Computed values

Rb₂LiNbS₄ (space group Fddd) by r2SCAN+rVV10 -> abs(C_Q) for Li 0.030 MHz, highest-frequency Li NQR line 0.017 MHz, niobium electric field gradient (V_zz) -3.41 ×10²¹ V/m², EFG asymmetry (Nb) 0.48, abs(C_Q) for Nb 26.4 MHz, highest-frequency Nb NQR line 4.31 MHz
CsLiCeBr6 (space group P-31c) by r2SCAN+rVV10 -> abs(C_Q) for Br 57.8 MHz, highest-frequency Br NQR line 30.7 MHz
LuBiRu₂O₇ (space group Imma) by r2SCAN -> abs(C_Q) for Bi 101 MHz, highest-frequency Bi NQR line 15.8 MHz
K2LiGaAs2 (space group Cmce) by r2SCAN -> abs(C_Q) for Ga 2.55 MHz, highest-frequency Ga NQR line 1.46 MHz
diaspore-type scandium oxyhydroxide by r2SCAN -> abs(C_Q) for H 0.236 MHz, highest-frequency H NQR line 0.178 MHz
CsRbCa₂Sb₂ (space group P4mm) by r2SCAN+rVV10 -> abs(C_Q) for Rb 1.50 MHz, highest-frequency Rb NQR line 0.751 MHz, calcium electric field gradient (V_zz) 1.65 ×10²¹ V/m², EFG asymmetry (Ca) 0.05, abs(C_Q) for Ca 1.62 MHz, highest-frequency Ca NQR line 0.348 MHz
ZrRu₂ (space group Fd-3m) by r2SCAN -> abs(C_Q) for Ru 51.8 MHz, highest-frequency Ru NQR line 15.6 MHz
MgPuBr₆ (space group P-31m) by r2SCAN+rVV10 -> abs(C_Q) for Br 114 MHz, highest-frequency Br NQR line 61.7 MHz
SrAlBi (space group Pnma) by r2SCAN+rVV10 -> abs(C_Q) for Al 10.0 MHz, highest-frequency Al NQR line 2.66 MHz, bismuth electric field gradient (V_zz) 55.6 ×10²¹ V/m², EFG asymmetry (Bi) 0.45, abs(C_Q) for Bi 567 MHz, highest-frequency Bi NQR line 92.9 MHz
TaI₂Br₃ (space group Pmmn) by r2SCAN+rVV10 -> abs(C_Q) for I 635 MHz, highest-frequency I NQR line 177 MHz
CuNiMnSe4 (space group Imma) by r2SCAN -> abs(C_Q) for Ni 2.83 MHz, highest-frequency Ni NQR line 1.54 MHz, manganese electric field gradient (V_zz) 0.60 ×10²¹ V/m², EFG asymmetry (Mn) 0.85, abs(C_Q) for Mn 4.81 MHz, highest-frequency Mn NQR line 1.30 MHz
ZrZn₁₁Al (space group C2/m) by r2SCAN -> abs(C_Q) for Al 1.91 MHz, highest-frequency Al NQR line 0.571 MHz
V6PdGa (space group Pm-3) by r2SCAN -> abs(C_Q) for Pd 12.8 MHz, highest-frequency Pd NQR line 3.84 MHz, gallium electric field gradient (V_zz) 0.28 ×10²¹ V/m², EFG asymmetry (Ga) 0.00, abs(C_Q) for Ga 1.18 MHz, highest-frequency Ga NQR line 0.589 MHz
ThCoGa (space group P-62m) by r2SCAN -> abs(C_Q) for Ga 23.5 MHz, highest-frequency Ga NQR line 11.9 MHz
Sr₂Pt₄In₃Sb (space group P-4m2) by r2SCAN -> abs(C_Q) for Sb 133 MHz, highest-frequency Sb NQR line 39.8 MHz
La₂Zn₂Sn (space group P4/mbm) by r2SCAN -> abs(C_Q) for Zn 12.4 MHz, highest-frequency Zn NQR line 3.41 MHz, tin electric field gradient (V_zz) -10.5 ×10²¹ V/m², EFG asymmetry (Sn) 0.00
SrLaGa₂ (space group P2₁/m) by r2SCAN -> abs(C_Q) for La 32.8 MHz, highest-frequency La NQR line 7.02 MHz
Cs2PdCl2F4 (space group I4/mmm) by r2SCAN -> abs(C_Q) for Cl 53.0 MHz, highest-frequency Cl NQR line 26.5 MHz, fluorine electric field gradient (V_zz) 21.3 ×10²¹ V/m², EFG asymmetry (F) 0.06
chalcopyrite CuAlSe2 (space group I-42d) by r2SCAN -> abs(C_Q) for Al 0.580 MHz, highest-frequency Al NQR line 0.174 MHz, selenium electric field gradient (V_zz) -10.2 ×10²¹ V/m², EFG asymmetry (Se) 0.82
Ag2PbMnBr8 (space group P2/m) by r2SCAN+U+rVV10 -> abs(C_Q) for Mn 13.0 MHz, highest-frequency Mn NQR line 3.66 MHz
AsSBr (space group P2₁/c) by r2SCAN+rVV10 -> abs(C_Q) for S 27.2 MHz, highest-frequency S NQR line 14.5 MHz, bromine electric field gradient (V_zz) 47.6 ×10²¹ V/m², EFG asymmetry (Br) 0.13, abs(C_Q) for Br 355 MHz, highest-frequency Br NQR line 178 MHz
Sc₅Mg₂Ir₂Pd (space group P4/mbm) by r2SCAN -> abs(C_Q) for Pd 40.0 MHz, highest-frequency Pd NQR line 12.0 MHz
zirconium digermanide (space group Fddd) by r2SCAN -> abs(C_Q) for Ge 56.9 MHz, highest-frequency Ge NQR line 9.35 MHz
Zr₂Ni₂Sn (space group P4/mbm) by r2SCAN -> abs(C_Q) for Ni 13.3 MHz, highest-frequency Ni NQR line 7.22 MHz, tin electric field gradient (V_zz) 10.4 ×10²¹ V/m², EFG asymmetry (Sn) 0.00